At the PBEsol level, a neutral C vacancy (next to 6 Ta) in Ta3WC2 (space group P3m1) (24-atom cell, from the pure elements) shows a formation enthalpy of 3.12 eV.

According to PBEsol, a neutral missing In atom (next to 4 As) in In₄PAs₃ (space group Amm2, orthorhombic) (32-atom cell, from the pure elements) has a formation enthalpy of 3.13 eV.

At the PET-MAD-S 1.6 (machine-learned potential) level, a neutral missing Th atom in ThAu (space group Cmcm, orthorhombic) (under +1.5% of biaxial strain in the (001) plane, 24-atom cell, Au-rich) shows a formation enthalpy of 1.14 eV.

According to r2SCAN, the neutral Li interstitial in rhombohedral graphite (C) (under -0.75% of biaxial strain in the (0001) plane, 32-atom cell, from the pure elements) (remark: doubtful: it includes the strain energy of another functional's geometry) has a formation enthalpy of 0.08 eV.